DFT results

Q: What does rVV10 give for CH4N2Se (P21212) (remark: doubtful)?
A: The hole mass (harmonic mean over directions) is 1.208 m_e.

Task: estimate the mBJ result for A-type yttrium oxide (-1.2% [1-100] uniaxial strain).
Answer: hole mass (harmonic mean over directions) 1.186 m_e

Task: estimate the r2SCAN+D4+SOC result for C10H6Te2 (P-1, No. 2).
Answer: hole mass (harmonic mean over directions) 2.110 m_e

Q: What does r²SCAN give for BaCa3Se4 (Imma, No. 74)?
A: The hole mass (harmonic mean over directions) is 0.474 m_e and the energy relative to the P4/mmm order is -4.041 meV/atom.

Q: What does rVV10 give for C11H24Cl6Al2Te2 (P-1)?
A: The hole mass (harmonic mean over directions) is 7.436 m_e.

Q: What does LDA give for YScGaN3 (Imm2, No. 44)?
A: The hole mass (harmonic mean over directions) is 0.456 m_e.

Q: What does r2SCAN+D3(BJ) give for CSe2 (carbon diselenide) (Cmce, No. 64) (under 4 GPa pressure) (remark: doubtful)?
A: The hole mass (harmonic mean over directions) is 0.409 m_e.

Task: estimate the rSCAN result for RbK4CuBi2 (R-3m, No. 166).
Answer: hole mass (harmonic mean over directions) 0.764 m_e

Task: estimate the PBEsol result for delafossite CuGaO2 (R-3m) (+1.5% uniaxial strain along [11-20], other dimensions held) (remark: doubtful).
Answer: hole mass (harmonic mean over directions) 1.062 m_e

Task: estimate the LDA result for Bi3SbS3 (P21/m, No. 11) (-1% isotropic strain within the (100) plane).
Answer: hole mass (harmonic mean over directions) 0.477 m_e

Task: estimate the HSE06 result for quartz-type germanium dioxide (+0.75% [1-100] uniaxial strain) (remark: doubtful).
Answer: hole mass (harmonic mean over directions) 3.727 m_e

Q: What does r²SCAN give for V2WO8 (Cmm2, No. 35) (-1% isotropic strain within the (001) plane)?
A: The hole mass (harmonic mean over directions) is 1.852 m_e, the energy relative to the unstrained cell is 3.135 meV/atom and the mean in-plane stress, positive in tension is -3.807 GPa.

Task: estimate the r²SCAN result for H2TaNbO6 (R3, No. 146).
Answer: hole mass (harmonic mean over directions) 0.992 m_e

Q: What does WC give for Pb2Lu2O5 (P4/mmm) (on the lattice of Ba2Lu2O5)?
A: The hole mass (harmonic mean over directions) is 0.535 m_e.

Q: What does mBEEF give for RbAgHgS2 (I-4m2) (remark: doubtful)?
A: The hole mass (harmonic mean over directions) is 1.946 m_e.

Task: estimate the PBEsol result for BeMg3S2Se2 (R3m, No. 160) ((10-10) in-plane biaxial strain of -2.25%, no out-of-plane cell relaxation).
Answer: hole mass (harmonic mean over directions) 0.560 m_e, energy relative to the unstrained cell 10.12 meV/atom and mean in-plane stress, positive in tension -3.389 GPa

Q: What does r2SCAN+D4+SOC give for Cu2CdSiS2Se2 (C2, No. 5)?
A: The hole mass (harmonic mean over directions) is 0.424 m_e.

Task: estimate the r²SCAN result for Al6N5As (R3, No. 146).
Answer: hole mass (harmonic mean over directions) 0.847 m_e

Q: What does r²SCAN give for AuS2Cl (C2221) (+1% uniaxial strain along [100])?
A: The hole mass (harmonic mean over directions) is 1.454 m_e.

Q: What does rev-vdW-DF2 give for SnGeSSe (Pm, No. 6) (+1.5% shear deformation between [100] and [001])?
A: The hole mass (harmonic mean over directions) is 0.279 m_e, the energy relative to the unstrained cell is 0.305 meV/atom and the shear stress is 0.271 GPa.

Task: estimate the r2SCAN+D3(BJ) result for C6H7N3O3 (P21/c) (+0.8% biaxial strain in the (001) plane).
Answer: hole mass (harmonic mean over directions) 5.235 m_e, energy relative to the unstrained cell 0.082 meV/atom and mean in-plane stress, positive in tension 0.258 GPa

Task: estimate the r²SCAN result for Mg6SSeTe4 (P3m1, No. 156).
Answer: hole mass (harmonic mean over directions) 0.611 m_e

Q: What does r²SCAN give for CsTaAs2O8 (C2/m) (+0.5% biaxial strain in the (010) plane) (remark: doubtful)?
A: The hole mass (harmonic mean over directions) is 4.208 m_e.

Task: estimate the AK13 result for Li2MnSiSe4 (I-42m, No. 121) (remark: doubtful).
Answer: hole mass (harmonic mean over directions) 2.196 m_e

Task: estimate the r²SCAN result for Pb6CdSnTe8 (P2/m, No. 10) (remark: doubtful).
Answer: hole mass (harmonic mean over directions) 0.095 m_e

Q: What does PBEsol give for YTlSeTe (P-6m2)?
A: The hole mass (harmonic mean over directions) is 0.220 m_e, the shear modulus (Hill average) is 22.17 GPa, the Young's modulus (Hill average) is 56.15 GPa, the elastic constant C11 is 64.71 GPa and the elastic constant C12 is 24.41 GPa.

Q: What does r²SCAN give for C18H8N4O2 (C2/m, No. 12) (under 4 GPa pressure)?
A: The hole mass (harmonic mean over directions) is 1.614 m_e.

Task: estimate the r²SCAN result for Cu2ZnTiSe4 (I-42m, No. 121).
Answer: hole mass (harmonic mean over directions) 1.565 m_e

Task: estimate the r²SCAN result for SrTa2O6 (strontium metatantalate) (P-31m, No. 162) (-1.2% isotropic strain within the (10-10) plane) (remark: doubtful).
Answer: hole mass (harmonic mean over directions) 1.269 m_e

Task: estimate the optB88-vdW result for LaSn2BiO6 (R-3, No. 148) (+1% [11-20] uniaxial strain).
Answer: hole mass (harmonic mean over directions) 1.388 m_e

Task: estimate the TPSS result for Li2CN2 (lithium cyanamide) (I4/mmm, No. 139).
Answer: hole mass (harmonic mean over directions) 1.134 m_e

Task: estimate the r²SCAN result for CaSi4O4 (I41/amd).
Answer: hole mass (harmonic mean over directions) 0.930 m_e